First-principles data

intermetallic Nb4W2RuCu [R-3m] was studied in HISS, where its DOS within ~0.4 eV of EF equals 0.380 states/eV per atom.

Co8Ni2Pt [C2/m] was studied in SOGGA, where its DOS within ~0.4 eV of EF equals 1.133 states/eV per atom, its spin polarization ratio near the Fermi energy equals -65.94 % and its maximum local spin moment equals 1.713 Bohr magnetons.

Within r²SCAN, a manganese atom occupying a molybdenum lattice site (Mn(Mo)) (8-fold site) in intermetallic V4Mo3Co [P4/mmm] (1 in 12) is found to have a DOS within ~0.4 eV of EF of 0.770 states/eV per atom, a spin polarization ratio near the Fermi energy of 20.58 %, a net μ_spin per cell of 6.59 Bohr magnetons and a maximum local spin moment of 2.067 Bohr magnetons.

intermetallic Mn5Fe [P-6m2] was studied in WC, where its DOS within ~0.4 eV of EF equals 1.066 states/eV per atom.

Co2HfSi2 [I4/mmm] was studied in mBEEF, where its DOS within ~0.4 eV of EF equals 0.440 states/eV per atom.

Within AM05, Bi substituting for Mo in A15 Mo3Al [Pm-3n] (1 in 24) is found to have a DOS within ~0.4 eV of EF of 0.551 states/eV per atom.

Within MS2, a neutral missing hafnium atom (VHf) in intermetallic Mg3Hf3Zr [P63/m] (28-atom cell) is found to have a DOS within ~0.4 eV of EF of 0.869 states/eV per atom.

Neutral antisite arsenic on the lead sublattice (AsPb) (3-fold site) in Pb2AsI [R3m] (28-atom cell) was studied in r2SCAN+SOC, where its DOS within ~0.4 eV of EF equals 0.223 states/eV per atom.

A sulfur atom occupying a selenium lattice site (SSe) (6-fold site) in bismuth selenide (Bi3Se4) [R-3m] (1 in 16) was studied in GAM, where its DOS within ~0.4 eV of EF equals 0.372 states/eV per atom.

Within GGA-PBEsol, a mercury atom occupying a gallium lattice site (Hg(Ga)) (13-fold site) in intermetallic VCo2Ga3 [P4/mmm] (1 in 12) is found to have a DOS within ~0.4 eV of EF of 0.680 states/eV per atom.

A zinc atom occupying a silicon lattice site (ZnSi) in yttrium platinum silicide (Y2PtSi3) [P6/mmm] (1 in 12) was studied in HSE, where its DOS within ~0.4 eV of EF equals 0.303 states/eV per atom.

A neutral missing aluminum atom (VAl) (site 4 of 4) in intermetallic NbMoAg2Al4 [Pmm2] (32-atom cell) was studied in HSE, where its DOS within ~0.4 eV of EF equals 0.534 states/eV per atom.